First-principles data

Within r²SCAN+U+rVV10, Co2LiCsSi4O10F2 [C2/m] is found to have a theoretical density of 3.80 g/cm3 and a formation energy with respect to competing phases of -44 meV atom⁻¹.